Zr₂PdSb₃ in P4̄m2, neutral Pd-site vacancy (V_Pd), 24-atom cell | DFT-PBEsol | D(E) averaged from about 0.4 eV below to about 0.4 eV above EF: 0.536 states/eV per atom
MAX-phase V₂GaC, Mo-on-vanadium substitution (Mo_V), 1 in 16 | DFT-PBEsol | D(E) averaged from about 0.4 eV below to about 0.4 eV above EF: 0.565 states/eV per atom
HfPdAgIn in F4̄3m, Si-on-In substitution (Si_In), 1 in 8 | DFT-PBEsol | D(E) averaged from about 0.4 eV below to about 0.4 eV above EF: 0.365 states/eV per atom
Ag₅Bi₂O₆ in P3̄1m, Cu-on-Ag substitution (Cu_Ag) (3-fold site), 1 in 15 | DFT-r2SCAN | D(E) averaged from about 0.4 eV below to about 0.4 eV above EF: 0.258 states/eV per atom | spin polarization around the Fermi energy: -26.79 % | net spin magnetic moment per cell: 2.825 Bohr magnetons | largest local magnetic moment (spin contribution): 0.468 Bohr magnetons
Cu₃AsS₄ in P4̄3m, W-on-As substitution (W_As), 1 in 4 | optPBE-vdW | D(E) averaged from about 0.4 eV below to about 0.4 eV above EF: 0.378 states/eV per atom
RuNi₂Al₃ in P3̄m1, neutral antisite Al on the Ru sublattice (Al_Ru), 36-atom cell | DFT-HSE06 | D(E) averaged from about 0.4 eV below to about 0.4 eV above EF: 0.332 states/eV per atom
TbCoC in P42/mmc | DFT-HSE06 | D(E) averaged from about 0.4 eV below to about 0.4 eV above EF: 0.312 states/eV per atom | spin polarization around the Fermi energy: -38.41 % | largest local magnetic moment (spin contribution): 5.962 Bohr magnetons
CsCl-type RuSi in Pm-3m, Cu substituting for Ru, 1 in 16 | DFT-r2SCAN | D(E) averaged from about 0.4 eV below to about 0.4 eV above EF: 0.205 states/eV per atom
Sc₈CoAu₅Cu₂ in I4/mmm | DFT-PBEsol | D(E) averaged from about 0.4 eV below to about 0.4 eV above EF: 0.810 states/eV per atom | spin polarization around the Fermi energy: -1.01 % | ΔH_mix relative to Sc₄Au₃Cu (P4/mmm) and Sc₄Co₃Cu (P4/mmm): 16.23 meV/atom
L12 PtNi₃ | r2SCAN+rVV10 (remark: doubtful: the cells may be in different spin or electronic states, so their differences needn't come from the stated change) | D(E) averaged from about 0.4 eV below to about 0.4 eV above EF: 1.125 states/eV per atom | spin polarization around the Fermi energy: -72.12 % | largest local magnetic moment (spin contribution): 0.892 Bohr magnetons
Ag₆Al₅ in Cm, neutral Al-site vacancy (V_Al) (next to 8 Ag and 4 Al), 33-atom cell | DFT-r2SCAN | D(E) averaged from about 0.4 eV below to about 0.4 eV above EF: 0.296 states/eV per atom
Y₃NiIn₃Si₂ in P31m | r2SCAN+SOC | D(E) averaged from about 0.4 eV below to about 0.4 eV above EF: 0.458 states/eV per atom